First-principles data

* cubic VNi₄Pt in F4̄3m: r2SCAN meta-GGA unscreened plasma energy of free electrons 3.07 eV, lowest plasmon 9.06 eV, plasmonic quality −ε1/ε2 at 633 nm 0.41, sunlight absorbed by an opaque piece 29 %, daylight through a 10 nm film 13 %, mean interband ε2 from 800 to 2500 nm 90
* monoclinic Sc₆Pd₅Ge in P2/m: r2SCAN meta-GGA unscreened plasma energy of free electrons 4.09 eV, least unscreened plasma energy over polarisations 3.85 eV, lowest plasmon 12.08 eV, plasmonic quality −ε1/ε2 at 633 nm 0.57, sunlight absorbed by an opaque piece 41 %, daylight through a 10 nm film 55 %